Simulation summary

| compound | symmetry | system | method | remark | result |
|---|---|---|---|---|---|
| Ir(111)-(2×2)-O (θ = 1/4, fcc sites) | - | Si atom (bonded to F and 3 C) of intact adsorbed SiMe3F, coverage 0.98 per nm² | r2SCAN on r2SCAN+rVV10 geometries | - | ground-state QTAIM charge of Si 2.90 e |
| InAl3As4 | #215 | cadmium atom occupying an aluminum lattice site (CdAl), an ordered alloy, with the pure elements as reservoirs | rev-vdW-DF2 with HSE06 band edges | not checked against measurements | defect formation enthalpy with the Fermi energy at midgap 1.12 eV; thermodynamically stable charge state at EF = E_VBM + Eg/2 -1 e |
| Te-doped 2H-MoSe2 (P63/mmc, 6.25% of Se sites substituted, 2.0×10²¹ cm⁻³) | - | bulk layered crystal, periodic array of neutral dopants, at the undoped r2SCAN+rVV10 lattice, no spin-orbit coupling | r2SCAN on r2SCAN+rVV10 geometries | not checked against measurements | energy shift on doping of the lowest component of the split conduction band minimum -0.041 eV; spectral weight of the lowest level of the split conduction band edge 85 %; energy shift on doping of the second-lowest component of the split conduction band minimum 0.031 eV; CB-edge spectral weight in the 2nd-lowest split level 7 % |
| gallium mononitride (GaN) | - | complex formed by interstitial nitrogen and an iron atom occupying a gallium lattice site (N_i–Fe_Ga), net spin 4 μB at charge +2 and 3 μB at charge +1 | hybrid DFT (HSE06) | may be a broken-symmetry spin state; such barriers missed their lab check, and real ones can be far lower | classical hole trapping barrier from configuration-coordinate potential energy curves, defect charge +1 before capture 0.11 eV; Marcus barrier for hole capture in charge state +1 0.13 eV |
| HfAl2O5 (amorphous) | - | one Ne atom, at one cell's bottleneck, in a ring of 2 Al, 2 Hf and 4 O atoms, centred 1.65 Å from the nearest atom of the undisturbed glass, closest contact Ne to Al 2.11 Å | r2SCAN+rVV10 | not checked against measurements; a learned potential made the glass; bonds of the glass change | Ea for permeation (highest transition state on the easiest route through the glass vs. the free gas) 2.82 eV; percolation barrier for diffusion through the glass, measured from the deepest site 2.34 eV; change in the permeation barrier due to zero-point motion 0.05 eV |
| clean InN (10-10) | - | neutral B atom on In's site, 1.61 nm² cell | rev-vdW-DF2//r2SCAN+rVV10 | r2SCAN+rVV10 missed its lab check | segregation energy from the 6th layer to the outermost layer, negative when segregation is favoured -2.33 eV; segregation energy from the sixth atomic layer to the second atomic layer, negative if favourable -0.98 eV; E_seg(6→3), negative = favourable -0.19 eV; energy of the atom in the fourth layer relative to the sixth layer -0.15 eV |
| 4H-carborundum | #186 | complex formed by a hydrogen interstitial defect and a nitrogen atom occupying a carbon lattice site (H_i–N_C), in its lowest form at each charge | DD-r2SCAN | the pair may not be bound; not checked against measurements | transition level (0/2+) above Ev 1.29 eV; shift per unit pressure of the (+2/0) defect level measured from the valence band edge, ET − EV 0 meV/GPa; pressure dependence of the (+2/0) level depth below EC, d(EC − ET)/dP 3 meV/GPa |
| amorphous Ga-Zn oxide (Ga:Zn = 1:2) | - | O atom (bonded to 4 Zn; 3.44 Å from the defect) at an O vacancy holding one H (charge +1; as H on metal; the missing O was bonded to 4 Zn; nearest metals Zn at 1.7 Å, Zn at 2.0 Å, Zn at 2.2 Å, Zn at 2.7 Å and Zn at 3.2 Å) | DFT (r2SCAN) | such values missed their lab check; a learned potential made the glass | ¹⁷O quadrupole coupling C_Q (eQV_zz/h) 1.88 MHz; quadrupolar asymmetry 0.16 |
| interstitial H near the HfO2/In-terminated InAs(001) interface | - | 1.8 Å into the InAs from interface 1, the upper cation-terminated (001) face of InAs against HfO2, bonded to 1 O at charge +1, bonded to 1 In at charge -1 | DFT (r2SCAN) | one site in one model; one charge is only metastable; its depth differs with its charge; the same calculation in HSE06 missed its lab check | E(+1/0) − EV, with EV of InAs 2.12 eV; E(+1/-1) − EV, with EV of InAs 1.04 eV |
| AlSb (space group F-43m) doped with 5.4×10²⁰ cm⁻³ Sn occupying 3.12% of the Al sublattice | - | periodic array of neutral dopants, at the undoped r2SCAN+rVV10 lattice, no spin-orbit coupling | DFT (r2SCAN) | not checked against measurements; its carriers are neither clearly free nor bound; the conduction band edge is ill-defined | energy shift on doping of the lowest component of the split conduction band minimum -0.231 eV; spectral weight of the lowest level of the split conduction band edge 25 %; energy shift on doping of the second-lowest component of the split conduction band minimum 0.019 eV; CB-edge spectral weight in the 2nd-lowest split level 73 % |
| wz-GaN with a cation-site In concentration of 8.33% | - | (0001) film at 0% biaxial strain, one quasi-random Ga44In4N48 cell, lowest unconstrained path found for polarization reversal in 48 formula units | HSE06 on r2SCAN+rVV10 geometries | not checked against measurements | ferroelectric switching barrier 110.5 meV per formula unit |
| perovskite cell of 8 SrTiO3 units with co-substitution of 2 Sr by Ba and 2 Ti by Zr | - | one quasi-random cell, stress-free, space group Cc | r2SCAN+rVV10 | not checked against measurements | ECN of Sr 10.5; greatest distance of any Sr atom from its ideal site 0.18 Å; average distance from Ti to its bonded neighbors 1.946 Å; smallest nearest-neighbor distance around Ti 1.837 Å; ECN of Ti 5.4; greatest distance of any Ti atom from its ideal site 0.17 Å |
| (101) face of alpha-cristobalite SiO2 with 2.4 O-bound trimethylsilyl groups and 2.4 OH groups per square nanometre | - | C atom (in a molecule with no bond to the surface; bonded to 3 H and C; 2.2 Å above the adsorbate-free surface's top heavy atom) of intact adsorbed Hf(MeCp)2Me(OMe), coverage 0.61 per nm² | r2SCAN on r2SCAN+rVV10 geometries | one of several forms of this termination | ground-state QTAIM charge of C 0.04 e; QTAIM charge of C in the presence of the core hole, including the hole's charge -1.13 e; adsorbate Bader electron gain in the core-hole state (overstates charge transfer) 0.04 |
| reaction Al(CH3)2Cl* → Al(CH3)Cl* + CH3* on Al-terminated γ-TiAl(110) precovered with 6.6 I per nm² | - | 1.37 nm² cell | harmonic transition-state theory on rev-vdW-DF2 | this method missed its lab check on clean surfaces' barriers; the surface itself rearranges; the layer rearranges into a higher form than its reference, and a lower one may exist; an adsorbed state may be short-lived; the saddle has no imaginary mode on a rigid slab; may include a further rebuilding of the surface; may be too fast, as any rise to the separated fragments isn't counted | log10(kf/s⁻¹) at 200 °C -10.5; log10(kf/s⁻¹) at 300 °C -6.8; log10(kf/s⁻¹) at 400 °C -4.2 |
| rhenium (Re) | #194 | germanium on a lattice site (GeRe) | optB86b-vdW on r2SCAN geometries | not checked against measurements | Ge defect formation energy (reference: elemental bulk Ge) 0.67 eV |
| non-crystalline Ga-Zn oxide of metal composition Ga:Zn = 1:1 | - | O atom (neighbours Ga at 1.93 Å (which has 5 O), Zn at 2.00 Å (5 O), Zn at 2.01 Å (4 O), Zn at 2.06 Å (4 O)), defect-free, quenched sample 2, 1 eV broadening, energy scale calibrated to ZnO's measured peak | LAK with a full core hole on r2SCAN geometries | not checked against measurements; a learned potential made the glass | O K-edge absorption cross section at the 1st of 3 peaks 0.91 Mb; O K-edge absorption cross section at the 2nd of 3 peaks 1.01 Mb; O K-edge XAS peak height (absolute cross section, 3rd of 3 peaks) 0.50 Mb |
| luzonite Ga3AlAs4 | - | titanium atom occupying an aluminum lattice site (TiAl), an ordered alloy | DFT (r2SCAN) | - | shortest Ti–As separation, defect charge +1 2.48 Å; Ti off-site displacement, q = +1 0.01 Å; shortest Ti–As separation, defect charge 0 2.52 Å; Ti off-site displacement, q = 0 0.01 Å; shortest Ti–As separation, defect charge -1 2.53 Å; Ti off-site displacement, q = -1 0.00 Å |
| In2O3 (bixbyite), (111) surface, no adsorbates | - | ligand transfer O* + MoF6 → O-MoF5* + F*, which hands F to a top In atom (originally bonded to 5 O), 1.78 nm² cell | r2SCAN+rVV10 | not checked against measurements; a higher saddle may lie on the way; the ligand ends on another atom | intrinsic activation energy (relative to the adsorbed reactant) 0.22 eV; energy of the TS referenced to the separated reactants -1.72 eV; transition-state energy relative to the final state, ETS − EFS 0.50 eV; Ea,overall (largest rise from any state to a later one) 0.22 eV |
| (0001) surface of fluorinated α-Al2O3, 10.2 F atoms/nm² | - | reaction Al(N2H4)* + N2H4(g) → Al(N2H4)2* at a top Al atom (originally bonded to 3 F and 3 O), in a rebuilt form of the surface, 1.37 nm² cell | ωB97M-V//r2SCAN+rVV10 | not checked against measurements; a state may be metastable; the surface has many rebuilt forms, and lower ones may exist | reaction energy for uptake of the ligand -1.55 eV |
| HCHO* → HCO* + H* on Cp-precovered Mo(110) (2.3 Cp/nm²) | - | 1.75 nm² cell | harmonic transition-state theory on optB88-vdW//rev-vdW-DF2 | the same calculation in rev-vdW-DF2 missed its lab check on clean surfaces' barriers; any barrier to entering the layer is left out | log10 of the reactive sticking probability at 300 °C, assuming no blocking by the layer 0.0 |
| amorphous 5:1:6 indium-gallium-zinc oxide | - | O atom (bonded to 1 In and 2 Zn; 3.41 Å from the defect) at an O vacancy holding one H (charge +1; as H on metal; the missing O was bonded to 2 In and 2 Zn; nearest metals Zn at 2.0 Å, In at 2.1 Å, In at 2.1 Å, Ga at 3.7 Å and Ga at 3.7 Å) | DFT (r2SCAN) | not checked against measurements; a learned potential made the glass; includes a lasting rearrangement of the glass; without the cell's charged background, about 0.2 eV higher per unit of positive charge; with the core hole its sign may differ | initial-state O 1s core-level binding energy shift relative to the O average in the defect-free film -0.30 eV; initial-state ΔBE(O 1s) vs. the same atom without the defect 0.13 eV |
| a free-standing (101) film of 8 cation layers cut from non-polar orthorhombic (Pbcn) HfO2 | - | indexed on a 4.9 × 5.7 × 5.2 Å cell, with 2 H2O taken up on each face per 41 Å² cell | r2SCAN+rVV10 | not checked against measurements | cation sublattice layer spacing L1–L2 (L1 at the surface, both faces averaged) 1.665 Å; cation sublattice layer spacing L2–L3 (L1 at the surface, both faces averaged) 1.860 Å; cation sublattice layer spacing L3–L4 (L1 at the surface, both faces averaged) 1.753 Å; cation sublattice layer spacing L4–L5 (L1 at the surface, both faces averaged) 1.792 Å |
| Al(CH2CHCH2)(CH3)2(ads) on Ni2Al3(10-11) with Al termination | - | - | RPBE//rev-vdW-DF2 | the same calculation in rev-vdW-DF2 missed its lab check | adsorption energy E_ads (negative = bound) -1.09 eV; E_f [reference phases: Al(s), CH4(g), H2(g)] 3.94 eV |
| SiHCl3 adsorbed on the clean Ta(110) surface | - | coverage 0.81 per nm², reacted: split into SiCl (on Ta), H (on Ta) and 2 × Cl (on Ta), 1 Si-H and 2 Si-Cl bonds opened | rev-vdW-DF2 | the same calculation in r2SCAN+rVV10 missed its lab check; other products may be lower | energy change on reactive adsorption of the gas-phase molecule (negative if exothermic) -5.85 eV |
| titanium monosilicide (TiSi) | #62 | palladium atom occupying a titanium lattice site (PdTi), rich limits set by the pure elements or spontaneous vacancies, ignoring other compounds | PBEsol on r2SCAN geometries | not checked against measurements | Pd impurity formation energy in the Ti-rich limit, referenced to bulk Pd 1.83 eV; Pd impurity formation energy in the Si-rich limit, referenced to bulk Pd 0.12 eV |
| Hf/N-terminated HfN(100) with adsorbed Hf(NH2)Br2 | - | - | optB88-vdW//rev-vdW-DF2 | the same calculation in rev-vdW-DF2 missed its lab check | formation energy ΔEf with respect to solid hafnium and gaseous HBr, NH3 and H2 -6.31 eV |
| wz-ZnO with Sc and compensating vacancies on 8.33% and 4.17% of the cation lattice sites, respectively | - | stress-free, one quasi-random Zn42Sc4O48 cell | r2SCAN+rVV10 | this method missed its lab check | high-frequency relative permittivity ε∞ perpendicular to c 4.12; ε∞ parallel to c 4.16 |
| rutile titanium(IV) oxide | - | nickel atom occupying a titanium lattice site (NiTi), charge -1, spin 1/2, about C2h symmetry | DD-PBE0 on HSE06 geometries | - | integrated spin density summed over all Ni sites 0.88 electrons; integrated spin density summed over all O sites 0.03 electrons; integrated spin density summed over all Ti sites 0.10 electrons |
| MoSi2(110) surface step SiBrI3(a) → SiI3(a) + Br(a) (tetragonal phase, Mo/Si-terminated) | - | - | harmonic transition-state theory on rev-vdW-DF2 | this method missed its lab check on barriers; the barrier may be too low, as DFT didn't follow the whole path | log10(kf/s⁻¹) at 200 °C 8.6; log10(kf/s⁻¹) at 300 °C 9.3; log10(kf/s⁻¹) at 400 °C 9.7; base-10 logarithm of the per-site reverse rate constant in s⁻¹ at 300 °C and unit coverages 3.0; log₁₀ of the surface reaction probability per collision from the gas phase at 300 °C 0.0 |
| diamond cubic Si | Fd-3m | As on Si's site next to interstitial Ni, net spin 0 μB at charge +1 and 1 μB at charge 0 | DFT (r2SCAN) | the pair isn't bound at some charges; depends on the cell's size; such barriers missed their lab check, and real ones can be far lower | Marcus electron-capture barrier, q = +1 0.01 eV |
| gallium monophosphide (GaP) | - | complex formed by a hydrogen interstitial defect and a gallium-site vacancy (H_i–V_Ga), charge 0, spin 1, about C3v symmetry, nucleus: P with 4 Ga at 2.36 to 2.38 Å, 3.91 Å from the atom with the most spin, mean of 6 alike | r2SCAN on HSE06 geometries | - | N↑ − N↓ in the atom's Voronoi cell 0.044 electrons |
| wurtzite AlN | P63mc | Ti on Al's site next to Y on Al's site, in its lowest form at each charge | hybrid DFT (HSE06) | not checked against measurements | CTL (0/-1) referenced to the valence band edge, cell volume changed hydrostatically by -1.5% 4.890 eV; CTL (0/-1) referenced to the valence band edge, cell volume changed hydrostatically by +1.5% 4.813 eV; (0/-1) charge transition level above the VBM at -2% biaxial strain in the (001) plane 5.220 eV; (0/-1) charge transition level above the VBM at +2% biaxial strain in the (001) plane 4.500 eV; ε(0/-1) − E_VBM for the lowest-energy orientation under [100] uniaxial stress at -1% strain 4.925 eV; ε(0/-1) − E_VBM for the lowest-energy orientation under [100] uniaxial stress at +1% strain 4.793 eV |